Compound; System; Functional; Remark; Result
F-covered TiN(111) with all sites of the next N plane occupied by F; reaction MoOCl4 → MoCl4* + O* (in which further bonds part too), 0.93 nm² supercell; r2SCAN+rVV10; "not checked against measurements; other bonds change too; the path was followed in a higher electronic state"; ΔE, separated reactants → adsorbed products, annealed surface -2.76 eV
a-HfO2 with a surface OH coverage of 6.7 per nm²; "reaction O-H* + GaCl3 → O-GaCl2* + HCl at a full inhibitor layer of (dimethylamino)trimethylsilane (bound by SiMe3(NMe2) + H* → SiC3H9* + C2H7N; 2.5 per nm²), 1.19 nm² supercell"; ωB97M-V//r2SCAN+rVV10; "not checked against measurements; one patch of a glass that a learned potential made"; reaction energy including product desorption, relative to the separated reactants -0.62 eV
a-SiO2 with a surface OH coverage of 4.1 per nm²; "reaction O-H* + MoO2Cl2 → O-MoO2Cl* + HCl at a full inhibitor layer of (dimethylamino)dimethyl(3,3,3-trifluoropropyl)silane (bound by SiMe2(C2H4CF3)(NMe2) + H* → SiC5H10F3* + C2H7N; 2.1 per nm²), 1.45 nm² supercell"; ωB97M-V//r2SCAN+rVV10; "not checked against measurements; one patch of a glass that a learned potential made; the slab has a lower form"; "reaction energy before product desorption, relative to the separated reactants 0.09 eV; reaction energy including product desorption, relative to the separated reactants 0.41 eV"
β-Si3N4(0001) with 6.0 OH and 6.0 NH per nm², carrying the product of O-H* + Ru(PhEt)(Et-chd) → O-Ru(PhEt)(Et-chd·H)*; reaction Ru(PhEt)(Et-chd·H)* + H2 → RuH(PhEt)(Et-chd·H)* + H* (with that H on an atom that held the fragment), 1.50 nm² supercell; rev-vdW-DF2//r2SCAN+rVV10; "not checked against measurements; a product has no bond to the surface, and might desorb; other bonds change too; the slab has a lower form"; reaction energy before product desorption, relative to the separated reactants -0.76 eV